First-principles data

| crystal | symmetry | case | functional | result |
|---|---|---|---|---|
| LiSnS2 | R-3m | - | r²SCAN+rVV10 | modulus of elasticity in shear 34 GPa; modulus of elasticity 84 GPa |
| Nd$_{10}$In$_{3}$Te$_{3}$ | P$\bar{6}$2m | (10$\bar{1}$2)-oriented surface | DFT-r2SCAN | vacuum work function 3.2 eV |